Simulation summary

Ni, substitutional tungsten impurity (W_Ni), 12.5% W | WC | density of states within about 0.4 eV of the Fermi energy: 1.202 states/eV per atom | spin polarisation near the Fermi level: -21.09 % | total spin magnetic moment of the cell: 1.32 μ_B | largest local magnetic moment (spin contribution): 0.663 μ_B
RhSbSe4, ultrathin sheet | HSE06 hybrid DFT | VBM depth below vacuum: 6.19 eV